IrNiCl₆ in C2 / PBE+D3(BJ) / average DOS within approximately ±0.2 eV of the Fermi level: 0.639 states/eV per atom / spin polarization ratio near the Fermi energy: 82.29 % / maximum spin magnetic moment on a single atom: 1.157 Bohr magnetons